Simulation summary

According to harmonic transition-state theory on r2SCAN+rVV10//rev-vdW-DF2, the reaction SiCl3N(C(CH3)(NCH3))(CH3)* → Me-amd* + SiCl3* on Si-terminated NiSi2(111) (Me-amd: N,N'-dimethylacetamidinate) (remark: the same calculation in rev-vdW-DF2 missed its lab check on barriers; a lower, chelated state may have been missed; only an estimate, as no saddle converged) has a base-10 logarithm of the forward reaction rate constant in s⁻¹ at 200 °C of 1.7, a base-10 logarithm of the forward reaction rate constant in s⁻¹ at 300 °C of 3.7 and a base-10 logarithm of the forward reaction rate constant in s⁻¹ at 400 °C of 5.2.
According to harmonic transition-state theory on r2SCAN+rVV10//rev-vdW-DF2, the reaction SiH3I* → SiH3* + I* on Si/Ti-terminated Ti5Si3(0001) (remark: the same calculation in rev-vdW-DF2 missed its lab check on barriers; run without spin, with rev-vdW-DF2's change with spin added; the program warned about an electronic state; an adsorbate has partly split; it probably has a faster way to split) has a base-10 logarithm of the forward reaction rate constant in s⁻¹ at 200 °C of 6.8, a base-10 logarithm of the forward reaction rate constant in s⁻¹ at 300 °C of 7.7 and a base-10 logarithm of the forward reaction rate constant in s⁻¹ at 400 °C of 8.4.